At the TPSS level, C1 N3 Ti2 Zr2 (R3̄m) (+0.75% biaxial strain in the (0001) plane) shows a DOS within ~0.2 eV of E_F of 0.344 states/eV per atom. At the r2SCAN level, Al1 Ca1 O5 V1 (P3₁21) shows a highest spin magnetic moment among all atomic sites of 0.000 μ_B. At the PBE level, Nb1 O4 Ru1 (Cmmm) shows a formation enthalpy of -1.84 eV atom⁻¹. According to PBE, O3 Si1 Sn1 (Pm3̄m) has a density of 6.327 g/cm³, an avg. NN distance r_NN of 2.009 Å, a lattice constant a of 3.711 Å and an average Sn-site bond length (12 nearest neighbors) of 2.624 Å. At the PET-OMat-S (machine-learned potential) level, palladosilicide (Pd₂Si) shows a formation enthalpy of -0.69 eV atom⁻¹. Measurements on Pd2Si (P-62m) find a formation enthalpy of -240 kJ/mol (298 K). At the BLYP+D3(BJ) level, alpha-MgCl₂ (at 2 GPa) shows a computed direct band gap of 5.717 eV. Measurements on MgCl2 (R-3m) at ambient pressure find a band gap of 9.2 eV. According to PW91, Hf1 N2 V1 (P6̄m2) has a DOS within ~0.2 eV of E_F of 0.464 states/eV per atom. At the PBEsol level, As8 Ge3 Sn3 (R3̄m) shows a DOS within ~0.4 eV of E_F of 0.580 states/eV per atom. According to PBE, rhombohedral BiFeO₃ (R3c) (+3% biaxial strain in the (0001) plane, other dimensions held) has an avg. NN distance r_NN of 2.030 Å, a min. Bi–1NN distance of 2.275 Å and a longest Bi–X distance (X = first-shell neighbor) of 2.611 Å. At the rev-vdW-DF2 level, La2PtAlSn2 (Imm2) (+2.4% biaxial strain in the (001) plane) shows a DOS within ~0.2 eV of E_F of 0.698 states/eV per atom, an E(ε) − E(0) of 9.899 meV/atom and a ⟨σ_∥⟩ (tension positive) of 2.352 GPa. At the SCAN level, GaMn (Pm-3m) (remark: not the ground state; doubtful) shows a DOS within ~0.4 eV of E_F of 0.738 states/eV per atom. According to PBE, O9 Re1 W2 (Cmmm) has a DOS within ~0.4 eV of E_F of 0.135 states/eV per atom. At the PBE level, N3 Ti2 Zr1 (P3̄m1) shows a DOS within ~0.2 eV of E_F of 0.374 states/eV per atom. According to r2SCAN, cubic perovskite YAlO₃ has a harmonic mean of the directional hole effective masses of 0.756 mₑ, a modulus of rigidity (Hill average) of 154.5 GPa, a VRH-averaged elastic modulus E of 376.1 GPa, a c11 of 409.0 GPa and a c12 of 128.1 GPa. At the PET-MAD-S 1.6 (machine-learned potential) level, Pt2 Si3 (P6₃/mmc) (+2.4% biaxial strain in the (0001) plane, other dimensions held) (remark: without LO-TO splitting) shows a highest phonon wavenumber at q = 0 (without LO–TO splitting) of 320 1/cm. According to PBE, Ba2 Ca1 O9 Ti3 (P4/mmm) has a formation enthalpy of -3.09 eV atom⁻¹.